r2SCAN+rVV10 run on Ca7Tl3O2 (space group Cmmm, #65), (110) slab finished: E_surf = 0.95 J m⁻²
r2SCAN+rVV10 run on BaAgP (space group P6_3/mmc, #194), (10-13) slab finished: E_surf = 0.89 J m⁻²
DFT (r2SCAN) run on Zr3PbN (space group Cmcm, #63), (130) slab finished: E_surf = 1.33 J m⁻²
r2SCAN+U run on SrCuO2(O2) (space group P-1, #2), (-111) slab finished: E_surf = 0.48 J m⁻²
DFT (r2SCAN) run on KN5 (potassium pentazolate) (space group Pnma, #62), (110) slab finished: E_surf = 0.05 J m⁻²
DFT (r2SCAN) run on Fe4CoSi (space group P4/mmm, #123), (110) slab finished: E_surf = 2.20 J m⁻²
DFT (r2SCAN) run on Tc2Fe3Ga3 (space group Immm, #71), (114) slab finished: E_surf = 1.41 J m⁻²
DFT (r2SCAN) run on Sr6ZrO8 (space group Fm-3m, #225), (210) slab finished: E_surf = 1.05 J m⁻²
DFT (r2SCAN) run on Ga4SiO8 (space group C2/m, #12), (10-1) slab finished: E_surf = 1.15 J m⁻²
DFT (r2SCAN) run on TiVFe6 (space group P4/mmm, #123), (111) slab finished: E_surf = 2.59 J m⁻²
DFT (r2SCAN) run on Bi3ScMo2O12 (space group C2/c, #15), (110) slab finished: E_surf = 0.48 J m⁻²
r2SCAN+rVV10 run on CaFe2O4-type BaLa2O4, (101) slab finished: E_surf = 1.06 J m⁻²
r2SCAN+U run on NiMnP2O7 (space group C2, #5), (010) slab finished: E_surf = 0.91 J m⁻²
DFT (r2SCAN) run on MnPtO4 (space group I4_1md, #109), (310) slab (remark: may be polar) finished: E_surf = 1.56 J m⁻²
DFT (r2SCAN) run on ScHf5 (space group P-62m, #189), (21-30) slab finished: E_surf = 1.96 J m⁻²
r2SCAN+U run on SrMg6MnO8 (space group P4/mmm), (001) surface (remark: may be polar) finished: E_surf = 0.32 J m⁻²
DFT (r2SCAN) run on Ti4Rh3 (space group I4/mmm, #139), (110) slab finished: E_surf = 1.86 J m⁻²
DFT (r2SCAN) run on MnFe6Si (space group Cmmm, #65), (011) slab finished: E_surf = 2.30 J m⁻²
DFT (r2SCAN) run on CdIn3AsTe4 (space group P1), (001) surface finished: E_surf = 0.35 J m⁻²
DFT (r2SCAN) run on LiSrBi (space group Pnma, #62), (100) slab finished: E_surf = 0.67 J m⁻²
DFT (r2SCAN) run on Fe2Co2Ge (space group R-3m), (10-17) surface finished: E_surf = 2.19 J m⁻²
DFT (r2SCAN) run on Er6Ni2Sn (space group Immm, #71), (110) slab, no spin finished: E_surf = 1.09 J m⁻²
DFT (r2SCAN) run on Gd2ZrO5 (space group Pnma), (210) surface finished: E_surf = 0.91 J m⁻²
DFT (r2SCAN) run on ordered Mg0.2Zn0.8S (space group P3m1, #156), (11-20) slab finished: E_surf = 0.51 J m⁻²
DFT (r2SCAN) run on K2SnBi (space group Pbcm, #57), (010) slab finished: E_surf = 0.31 J m⁻²
DFT (r2SCAN) run on Si7C (space group P-43m), (210) surface finished: E_surf = 1.33 J m⁻²
r2SCAN+rVV10 run on Ca3LaIn4 (space group R-3m, #166), (01-15) slab (remark: perhaps lowered by a distortion) finished: E_surf = 0.92 J m⁻²
r2SCAN+rVV10 run on Ca3(BO3)P (space group P63/mmc), (10-12) surface finished: E_surf = 1.12 J m⁻²
DFT (r2SCAN) run on Ca3Cu4Si4 (space group Immm, #71), (121) slab finished: E_surf = 1.06 J m⁻²
DFT (r2SCAN) run on Ti4TaOs (space group C2/m, #12), (010) slab finished: E_surf = 2.24 J m⁻²
DFT (r2SCAN) run on Ag2GaAlS4 (space group I-4), (110) surface finished: E_surf = 0.52 J m⁻²
DFT (r2SCAN) run on double perovskite Ba2YIrO6, (100) slab finished: E_surf = 1.19 J m⁻²